GaInTe2 (P4/mmm, no. 123) by r2SCAN meta-GGA => density of states within about 0.2 eV of the Fermi level 0.428 states/eV per atom, mean Fermi velocity 8.370 10⁵ m/s
TiHfCN (P3m1, no. 156) by PET-MAD-S 1.6 (machine-learned potential) (remark: without LO-TO splitting) => highest zone-center phonon frequency 727 cm⁻¹